r2SCAN+rVV10, from the Fermi surface predicts that AgTe in Fm-3m has an average plasma frequency of 7.26 eV. r2SCAN, from the Fermi surface predicts that Bi<sub>3</sub>TeO<sub>7</sub> in C222<sub>1</sub> has an average plasma frequency of 1.39 eV. r2SCAN, from the Fermi surface gives Mg2PbN in P63/mmc an average plasma frequency of 6.08 eV. r2SCAN, from the Fermi surface gives Cu<sub>4</sub>Zn<sub>3</sub>Si in R-3m an average plasma frequency of 8.05 eV. r2SCAN+rVV10, from the Fermi surface predicts that Tb<sub>7</sub>HfS<sub>12</sub> in Pnnm has an average plasma frequency of 1.54 eV. r2SCAN+rVV10, from the Fermi surface gives HgCd2 in P63/mmc an average plasma frequency of 7.34 eV. r2SCAN, from the Fermi surface gives LiGa<sub>2</sub>F<sub>6</sub> in P4<sub>2</sub>/mnm an average plasma frequency of 2.95 eV. r2SCAN, from the Fermi surface predicts that TiV<sub>2</sub>Pt in P4<sub>2</sub>/mmc has an average plasma frequency of 3.04 eV. r2SCAN, from the Fermi surface gives Cu<sub>4</sub>CdSn in P-6m2 an average plasma frequency of 6.60 eV. r2SCAN, from the Fermi surface gives CaN<sub>4</sub> in I4/mmm an average plasma frequency of 4.04 eV. r2SCAN+rVV10, from the Fermi surface predicts that SrHf3S6 in C2/m has an average plasma frequency of 3.58 eV. r2SCAN, from the Fermi surface gives Au5Si3 in Cmmm an average plasma frequency of 3.79 eV. r2SCAN+rVV10, from the Fermi surface gives Au<sub>4</sub>Sn in R-3m an average plasma frequency of 7.02 eV. r2SCAN, from the Fermi surface predicts that WAl4 in Cm has an average plasma frequency of 2.24 eV. r2SCAN, from the Fermi surface gives Pa3Tc2RhSn3 in P-62m an average plasma frequency of 2.19 eV. r2SCAN, from the Fermi surface gives La2Rh3Ga9 in Cmcm an average plasma frequency of 2.93 eV.